Computed values

Within SCAN, Al3InN4 (Amm2) (Imm2 order) (remark: doubtful: it includes the strain energy of another functional's geometry) is found to have an energy relative to the ordered P-43m structure of 24.14 meV/atom.

Sn3SiC4 (Amm2, no. 38) (Imm2 ordered phase) was studied in HSE06 (remark: doubtful: it includes the strain energy of another functional's geometry), where its energy relative to the ordered P-43m structure equals 34.19 meV/atom.

Within AM05, InAl3P4 (Amm2, no. 38) (Imm2 ordered phase) (remark: doubtful: it includes the strain energy of another functional's geometry) is found to have an energy relative to the ordered P-43m structure of 6.406 meV/atom.

GaB3P4 (P-43m, no. 215) (P-42m ordered phase) was studied in PET-OMat-S (machine-learned potential), where its energy relative to the ordered P-43m structure equals 0.000 meV/atom.

Au4Al5Ga3 (P-42m) (P-42m order with 42% unlike pairs) was studied in optB88-vdW (remark: doubtful: it includes the strain energy of another functional's geometry), where its energy relative to the ordered P-43m structure equals -7.191 meV/atom.

Within PBE, NbAg3Se4 (P-42m, no. 111) (remark: doubtful: it includes the strain energy of another functional's geometry) is found to have an energy relative to the ordered P-43m structure of 97.53 meV/atom.

Within PET-MAD-S 1.6 (machine-learned potential), Cd3ZnS4 (Amm2, no. 38) (Imm2 ordered phase) is found to have an energy relative to the ordered P-43m structure of 11.07 meV/atom.